DFT results

Calculations on a (010)-oriented WFeP surface (Pnma) with learned potential, on a structure that it relaxed and DFT didn't yield an adsorption energy of C by a learned potential, which relaxed the structure of 0.83 eV, an adsorption energy of O by a learned potential, which relaxed the structure of -1.86 eV and an adsorption energy of C less that of O by a learned potential, which relaxed the structure of 2.69 eV. Calculations on the (101) surface of ScNiSn (Pnma) with PET-MAD, on a structure that it relaxed and DFT didn't yield an adsorption energy of C by a learned potential, which relaxed the structure of 1.49 eV. Calculations on a (001)-oriented Pt₆Pb₂P surface (I4/mmm) with PET-MAD, on a structure that it relaxed and DFT didn't yield an adsorption energy of C by a learned potential, which relaxed the structure of 3.53 eV, an adsorption energy of CH3 by a learned potential, which relaxed the structure of 0.61 eV and an adsorption energy of C less that of CH3 by a learned potential, which relaxed the structure of 2.92 eV. Calculations on the (001) surface of NdRh2Ge2 (I4/mmm) with PET-MAD, on a structure that it relaxed and DFT didn't yield an adsorption energy of C by a learned potential, which relaxed the structure of 4.07 eV, an adsorption energy of CH3 by a learned potential, which relaxed the structure of 0.46 eV and an adsorption energy of C less that of CH3 by a learned potential, which relaxed the structure of 3.61 eV. With learned potential, on a structure that it relaxed and DFT didn't, we obtain for a (010)-oriented Mg₃NiPd₂ surface (Cmmm) an adsorption energy of C by a learned potential, which relaxed the structure of 3.77 eV, an adsorption energy of CH3 by a learned potential, which relaxed the structure of 0.71 eV and an adsorption energy of C less that of CH3 by a learned potential, which relaxed the structure of 3.06 eV. With learned potential, on a structure that it relaxed and DFT didn't, we obtain for a (131)-oriented LaNiGe₂ surface (Cmcm) an adsorption energy of C by a learned potential, which relaxed the structure of 2.91 eV. With learned potential, on a structure that it relaxed and DFT didn't, we obtain for the (100) surface of LaIr2Sn2 (P4/nmm) an adsorption energy of C by a learned potential, which relaxed the structure of 2.07 eV, an adsorption energy of CH3 by a learned potential, which relaxed the structure of 0.16 eV and an adsorption energy of C less that of CH3 by a learned potential, which relaxed the structure of 1.91 eV. Calculations on the (100) surface of PdGa (P213) with learned potential, on a structure that it relaxed and DFT didn't yield an adsorption energy of C by a learned potential, which relaxed the structure of 4.06 eV, an adsorption energy of CH3 by a learned potential, which relaxed the structure of 0.83 eV and an adsorption energy of C less that of CH3 by a learned potential, which relaxed the structure of 3.23 eV. With learned potential, on a structure that it relaxed and DFT didn't, we obtain for the (131) surface of LaRhGe2 (Cmcm) an adsorption energy of C by a learned potential, which relaxed the structure of 2.64 eV, an adsorption energy of CH3 by a learned potential, which relaxed the structure of 0.51 eV and an adsorption energy of C less that of CH3 by a learned potential, which relaxed the structure of 2.13 eV. With PET-MAD, on a structure that it relaxed and DFT didn't, we obtain for a (210)-oriented MgPt₂ surface (Pnma) an adsorption energy of C by a learned potential, which relaxed the structure of 1.68 eV. Calculations on a (112)-oriented Pd₄PtSnP surface (P4/mmm) with learned potential, on a structure that it relaxed and DFT didn't yield an adsorption energy of C by a learned potential, which relaxed the structure of 3.32 eV, an adsorption energy of CH3 by a learned potential, which relaxed the structure of 0.47 eV and an adsorption energy of C less that of CH3 by a learned potential, which relaxed the structure of 2.85 eV. Calculations on the (11-20) surface of ScZrCu4Sn2 (P-6m2) with PET-MAD, on a structure that it relaxed and DFT didn't yield an adsorption energy of C by a learned potential, which relaxed the structure of 2.03 eV. Calculations on a (101)-oriented LaIrAgGe₂ surface (P4/nmm) with learned potential, on a structure that it relaxed and DFT didn't yield an adsorption energy of C by a learned potential, which relaxed the structure of 2.50 eV, an adsorption energy of CH3 by a learned potential, which relaxed the structure of 0.47 eV and an adsorption energy of C less that of CH3 by a learned potential, which relaxed the structure of 2.03 eV. Calculations on a (110)-oriented TiNiCu surface (I4mm) with PET-MAD, on a structure that it relaxed and DFT didn't yield an adsorption energy of C by a learned potential, which relaxed the structure of 1.95 eV, an adsorption energy of O by a learned potential, which relaxed the structure of -1.33 eV and an adsorption energy of C less that of O by a learned potential, which relaxed the structure of 3.28 eV. With PET-MAD, on a structure that it relaxed and DFT didn't, we obtain for a (100)-oriented TbNi₄In surface (F-43m) an adsorption energy of C by a learned potential, which relaxed the structure of 1.87 eV, an adsorption energy of O by a learned potential, which relaxed the structure of -0.88 eV and an adsorption energy of C less that of O by a learned potential, which relaxed the structure of 2.75 eV. With PET-MAD, on a structure that it relaxed and DFT didn't, we obtain for a (110)-oriented PdGa₅ surface (I4/mcm) an adsorption energy of C by a learned potential, which relaxed the structure of 3.22 eV, an adsorption energy of CH3 by a learned potential, which relaxed the structure of 0.28 eV and an adsorption energy of C less that of CH3 by a learned potential, which relaxed the structure of 2.94 eV.